Computed values

| Crystal | Space group | System | Method | Remark | Result | lab value |
|---|---|---|---|---|---|---|
| AlLaO3 | P2_1/m | - | PBEsol | - | calculated band gap 4.34 eV | AlLaO3 (amorphous): band gap = 5.6 eV |
| BaO6PbTi2 | Amm2 | - | PBE | - | energy of formation -2.67 eV per atom | - |
| Mg3SeTe2 | Imm2 | biaxial ε_∥ = +2.25%, (010) plane | PBEsol | - | volume 31.5 Å³ per atom | - |
| Ge3SiO8 | Cmmm | - | PW91 | - | calculated band gap 2.14 eV | - |
| S4Se4Sn3W | - | sheet | LDA | - | density of states within about 0.2 eV of the Fermi level 0.349 states/eV per atom | - |
| Au4CuIn2Sn | Pmm2 | at 16 GPa | PBEsol | - | volume 17.0 Å³ per atom | - |
| ZrO2 | Pca21 | +1.6% uniaxial strain along [001], other dimensions held | PBE | without LO-TO splitting | top optical phonon 690 cm⁻¹ | unstrained ZrO2 (monoclinic, P21/c): highest zone-centre phonon = 757 cm⁻¹ (highest Raman-active mode, Raman spectroscopy) |
| ordered Ga0.5Al0.5Sb | P3m1 | +0.5% axial strain in the [1-100] direction | LDA | - | mean transverse strain -0.119 % | - |